DFT results

crystal; system; method; remark; migration barrier of the F_W–V_W complex in the [010] direction [eV]; migration barrier of the F_W–V_W complex in the [-100] direction [eV]; diffusion barrier of interstitial F along [010] [eV]; diffusion barrier of interstitial F along [-100] [eV]
F diffusion along the coincidence interface of W(001) with TiN(001); 8:9 coincidence cell, rotation angle 45°, TiN strained by -0.2% and -0.2%; DFT-r2SCAN; "this method missed its lab check; an idealized interface"; 3.54; 3.54; 2.21; 2.21